PBEsol predicts that monoclinic ordered Al<sub>0.5</sub>In<sub>0.5</sub>ScO<sub>3</sub> (Cm) has an average distance from In to its 4 nearest neighbors of 2.090 angstrom and an average distance from Al to its 4 nearest neighbors of 1.880 angstrom. PBE+D3(BJ) predicts that a freestanding sheet of monoclinic Bi<sub>3</sub>SbSeTe<sub>5</sub> (Pm) (layer count 1) (remark: doubtful) has an ionization energy of 5.26 eV. LDA gives the (010) facet of orthorhombic FeNiB<sub>2</sub> (Pmc2<sub>1</sub>) (11.7-Å-thick slab) (remark: doubtful: it includes the strain energy of another functional's geometry) a specific surface energy of 3.37 J/m². PBEsol predicts that Vac<sub>Mn</sub><sup>×</sup> in tetragonal NaMnSb (P4/nmm) (24-atom supercell) has a total magnetic moment per cell of 3.011 μ_B and a largest on-site spin moment of 3.588 μ_B. MS2 predicts that the (11-20) facet of trigonal ordered In<sub>0.5</sub>Al<sub>0.5</sub>As (P3m1) (10.4-Å-thick slab) (remark: doubtful: it includes the strain energy of another functional's geometry) has a specific surface energy of 0.58 J/m². PBE gives orthorhombic In<sub>2</sub>GaAs<sub>2</sub>Sb (Imm2) a calculated electronic band gap of 0.00 eV. r2SCAN gives the (010) facet of monoclinic ordered In<sub>0.8</sub>Al<sub>0.2</sub>As (Cm) (6.5-Å-thick slab) an ionization energy of 5.24 eV. LDA predicts that a freestanding sheet of monoclinic SnPtS<sub>4</sub> (P2/m) (number of layers: 4) has an ionization energy of 6.05 eV. PBE gives PdSb2 (Pa-3) a lattice parameter a of 6.562 angstrom, a mass density of 8.224 g/cm^3, an average nearest-neighbour interatomic distance of 2.717 angstrom and a minimum atomic pair distance r<sub>min</sub> of 2.717 angstrom. As measured, PdSb2 (Pa-3) has a = 6.44 Å (C2 (pyrite type)) and a density of 8.625 g/cm³ (pyrite, 298 K). PBEsol gives cubic Ga<sub>4</sub>PN<sub>3</sub> (P-43m) an atomic volume of 13.3 A^3/atom. HSEsol gives TiMo3C2N2 (P3m1) a calculated electronic band gap of 0.00 eV. PBEsol predicts that trigonal CdHgZnTe<sub>3</sub> (P3m1) (remark: doubtful: the gap is so narrow that the bands may be crossed or inverted) has a calculated minimum vertical band gap of 0.143 eV. PBE gives the (110) surface of CoNiSi4 (I41/amd) (3.8 Å film) a density of states within about 0.2 eV of the Fermi energy of 0.511 states/eV per atom. LDA gives the (110) facet of half-Heusler MnNiAs (8.0-Å-thick slab) (remark: doubtful: it includes the strain energy of another functional's geometry) a specific surface energy of 1.82 J/m². LDA gives a freestanding sheet of monoclinic ordered Bi<sub>2</sub>Se<sub>1.5</sub>Te<sub>1.5</sub> (P2/m) (layer count 1) an ionization energy of 5.85 eV. r2SCAN predicts that V substituting for Cd in CdHgSTe (P3m1) (under +0.8% of biaxial strain in the (0001) plane (on the ordered crystal's own axes), 25% V) (remark: doubtful: the moment doesn't fit the electron count, so bands are partly filled on this k-mesh) has a total magnetic moment per cell of 2.838 μ_B and a largest on-site spin moment of 2.358 μ_B. PBE0 gives Vac<sub>Te</sub><sup>×</sup> (site 2 of 3) in monoclinic ordered WSe<sub>1.25</sub>Te<sub>0.75</sub> (Pm) (24-atom supercell) a calculated largest energy gap near the Fermi level of 1.575 eV and a calculated highest occupied to lowest unoccupied eigenvalue gap of 1.575 eV. WC predicts that the (010) facet of orthorhombic Ga<sub>3</sub>PAsSb (Imm2) (8.1-Å-thick slab) has an ionization energy of 4.60 eV. PBEsol gives wurtzite CdTe (P63mc) a lattice parameter a of 4.569 angstrom, a cell length c of 7.494 angstrom, a mass density of 5.884 g/cm^3, an average nearest-neighbour interatomic distance of 2.801 angstrom and a minimum atomic pair distance r<sub>min</sub> of 2.801 angstrom. In experiments on it, a = 4.57, c = 7.47 Å (hexagonal) and the density is 5.9 g/cm³ (wurtzite, 300 K). PET-OMat-S (machine-learned potential) gives the (111) facet of CaF2-type NiSi<sub>2</sub> (9.3-Å-thick slab) a specific surface energy of 1.12 J/m². PBE gives the (110) facet of CsCl-type CsAu (15.5-Å-thick slab) a conduction band minimum below the vacuum level of 2.48 eV. When CsAu (Pm-3m) is measured, the electron affinity is 1.4 eV. PBEsol gives the (10-10) facet of hexagonal InAlS<sub>3</sub> (P6<sub>3</sub>/mmc) (6.8-Å-thick slab) (remark: doubtful: it includes the strain energy of another functional's geometry) a specific surface energy of 0.29 J/m². PBEsol gives monoclinic ordered AlP<sub>0.875</sub>As<sub>0.125</sub> (Cm) a lattice parameter a of 13.34 angstrom, a b-axis lattice constant of 3.872 angstrom, a cell length c of 13.41 angstrom and a β (conventional cell) of 99.64 degrees. PBE0@PBE predicts that S<sub>Se</sub> in wurtzite CdSe (1/18 substitution) has a calculated largest energy gap near the Fermi level of 2.336 eV and a calculated highest occupied to lowest unoccupied eigenvalue gap of 2.336 eV. Experimentally, undoped CdSe (P63mc) has a band gap of 1.7 eV (300 K). LDA gives a sheet of Hf3Se5S (remark: doubtful: it includes the strain energy of another functional's geometry) a ΔE<sub>mix</sub> vs. isostructural 2D HfS<sub>2</sub> and 2D HfSe<sub>2</sub> of -1.681 meV atom⁻¹. PBE predicts that monoclinic Fe<sub>3</sub>Ni<sub>5</sub>B<sub>4</sub> (Pm) has an average distance from Ni to its 15 nearest neighbors of 2.483 angstrom and an average distance from Fe to its 15 nearest neighbors of 2.484 angstrom. PBEsol+D3(BJ) gives the (0001) surface of alpha-quartz SiO2 (P3221) (9.1 Å film) (remark: doubtful: it includes the strain energy of another functional's geometry) a specific surface energy of 2.45 J/m². Experiment gives SiO2 (quartz, P3121) a mean surface energy of 0.78 J/m² (powder). PBEsol predicts that a neutral Ga vacancy (site 4 of 6) in Ga3P2As (Cm) (36-atom cell, from the pure elements) (remark: doubtful) has a formation enthalpy of 3.43 eV. LDA gives RhCo2 (Immm) a calculated electronic band gap of 0.00 eV. PBEsol predicts that Vac<sub>N</sub><sup>×</sup> (site 3 of 3) in orthorhombic GaAl<sub>2</sub>N<sub>3</sub> (Cmc2<sub>1</sub>) (48-atom supercell) has a total magnetic moment per cell of 1 μ_B and a largest on-site spin moment of 0.038 μ_B. PBE gives the (11-20) facet of rhombohedral AlBAs<sub>2</sub> (R3m) (9.1-Å-thick slab) (remark: doubtful: it includes the strain energy of another functional's geometry) a specific surface energy of 0.49 J/m². HSE06 gives a sheet of C (Fmmm) (2 layers) a calculated electronic band gap of 0.00 eV. Experimentally, C (graphene, P6/mmm) has a band gap of 0.0 eV (monolayer).